Computed values

Compound & Theory & Remark & Result \\
\hline
Pd$_4$Se(110) (P$\bar{4}$2$_1$c)/Ga$_2$Se$_3$(010) (Cc) & r²SCAN+rVV10 & this method failed a lab check: work of separation & separation work 1.81 J/m² \\
LaSF(001) (P4/nmm)/CaS(100) (Fm$\bar{3}$m) & r²SCAN+rVV10 & - & separation work 1.15 J/m²; shortest nearest-neighbor distance across the interface 2.70 Å; interface dipole potential 1.61 eV \\
YB$_2$(10$\bar{1}$1) (P6/mmm)/B$_{13}$C$_2$(0001) (R$\bar{3}$m) & r²SCAN+rVV10 & - & separation work 4.53 J/m²; shortest nearest-neighbor distance across the interface 1.55 Å; CPD -2.08 eV \\
Fm-3m Rh(100) on Pnma NiSi(001) & r²SCAN+rVV10 & - & separation work 5.07 J/m²; shortest nearest-neighbor distance across the interface 2.24 Å; CPD 0.559 eV \\